DFT results

Within DFT-r2SCAN, a neutral Br-on-Nb antisite in tetragonal Fr₂NbSeBr₅ [I4mm] (supercell size: 36 atoms) is found to have a mean outward shift of the defect site's first shell of neighbours of 0.103 Å and a largest shift of a host atom of 0.124 Å. Within r²SCAN+D3(BJ), a neutral Se-site vacancy (site 4 of 5) in trigonal ordered GaSe₀.₆₂₅S₀.₃₇₅ [P3m1] (supercell size: 48 atoms) is found to have a mean outward shift of the defect site's first shell of neighbours of -0.352 Å and a largest shift of a host atom of 0.357 Å.